## ZrTiAs₂TeSe (space group Imm2, no. 44)
N12 results
remark: doubtful: it includes the strain energy of another functional's geometry
E_mix (ref. ZrTiAs₂Te₂ and ZrTiAs₂Se₂, both Imm2): 26.73 meV/atom